Computed values

A (11-20) slab of Mn₂AuC (R-3m) (d_slab = 4.3 Å) was studied in MACE-MPA-0 (machine-learned potential), where its surface energy per unit area equals 1.88 J/m2.

Within r2SCAN50, a neutral lead-site vacancy (V_{Pb}) (site 1 of 2) in SrPb₂Ti₃O₉ (Pm) (30-atom simulation cell) is found to have a computed widest DOS gap near the Fermi level E_F of 4.333 eV and a computed E_gap (HOMO-LUMO) of 4.333 eV.

A chlorine substitutional on selenium (Cl_{Se}) (next to 1 Pt and 2 Sn) in Sn₂PtSe₆ (C2/m) (substituted fraction x = 1/18) was studied in r2SCAN+rVV10, where its substitutional energy equals -0.22 eV.

Within r2SCAN+SOC, a neutral C vacancy (site 2 of 2) in Y8C4Bi (C2/m) (26-atom cell, from the pure elements) (remark: doubtful: it includes the strain energy of another functional's geometry) is found to have an energy of formation of 1.65 eV.

A (100) slab of SrMgGe (Pnma) (d_slab = 7.8 Å) was studied in HISS, where its electron affinity (EA) equals 3.26 eV.

Ru₃RhPt₂ (P3m1) was studied in LDA, where its computed band gap E_g equals 0.00 eV.

Within PBEsol+DMFT, CaMnSb₂ (P4/nmm) (remark: not the ground state) is found to have a largest screened d-shell local moment in the paramagnetic phase of 3.342 Bohr magnetons and a maximum instantaneous local moment of a d shell of 3.516 Bohr magnetons.

Within r2SCAN, the (11-20) surface of Mg2RuSn (P63/mmc) (9.1 Å film) is found to have a surface energy per unit area of 1.11 J/m2.

Within vdW-DF-C09, Mg substituting for Ag in MoPd9Ag2 (P4/mmm) (1 in 4) (remark: doubtful: it includes the strain energy of another functional's geometry) is found to have a substitutional energy of -1.80 eV.

Within PBEsol, a (100) slab of Rh₃Sn₄ (C2/m) (d_slab = 6.3 Å) is found to have a vacuum work function of 4.31 eV.

Within r2SCAN, a tin substitutional on silver (Sn_{Ag}) in chalcopyrite AgGaSe₂ (substituted fraction x = 1/8) is found to have a lattice constant a of 6.109 angstrom, a length of lattice vector c of 11.03 angstrom, an average distance from the dopant site to its 4 nearest neighbors of 2.879 angstrom and a relative change in mean atomic volume of 3.446 %.

Within PBEsol, a cadmium substitutional on niobium (Cd_{Nb}) in NbS (P-3m1) (substituted fraction x = 1/18) is found to have a substitutional energy of 2.64 eV.

Within PBEsol, a (100) slab of ZrWCoSi₂ (I-4m2) (d_slab = 7.5 Å) is found to have a surface energy per unit area of 2.24 J/m2.

Zn substituting for Li (site 3 of 3) in Li2NbO3 (C2/m) (1 in 12) was studied in r2SCAN, where its substitutional energy equals 2.99 eV.

The (100) surface of Zr2TaSi2 (P4/mbm) (13.7 Å film) was studied in r2SCAN, where its density of states within about 0.2 eV of the Fermi energy equals 0.715 states/eV per atom.

A (010) slab of Y₄CoPd (C2/c) (d_slab = 13.1 Å) was studied in r2SCAN+rVV10, where its density of states within about 0.2 eV of the Fermi energy equals 1.121 states/eV per atom.